DFT results

We ran DFT (PBEsol) on NaLiBe2Bi2 in No. 164 (remark: without LO-TO splitting) and found that its highest optical phonon frequency at Γ is 436 cm-1. We ran MACE-MPA-0 (machine-learned potential) on SnGe9 in No. 160 (remark: without LO-TO splitting) and found that its highest optical phonon frequency at Γ is 266 cm-1. We ran HSE06 hybrid DFT on TiV2CN2 in No. 164 (remark: without LO-TO splitting) and found that its highest optical phonon frequency at Γ is 699 cm-1. When RbYSSe in No. 160 is calculated with PET-OMAD-S+D3(BJ) (machine-learned potential) (remark: without LO-TO splitting), the highest optical phonon frequency at Γ is 261 cm-1.